Simulation summary

formula & method & Ta–Br internuclear separation for the new bond in the first-listed product [angstrom] & Mayer bond order of the new Ta-Br bond in the first product & charge on Ta in the first product from Hirshfeld population analysis [e] & length of the newly formed H–C bond in the second product [angstrom] & second-product Mayer bond order for the newly created H–C bond \\
\hline
gas-phase conversion of Ta(CH₃)₃Cl₂ to Ta(CH₃)₂BrCl₂ via protonolysis by HBr with release of CH₄ & ωB97X-D3(BJ) & 2.43 & 1.14 & 0.62 & 1.10 & 1.00 \\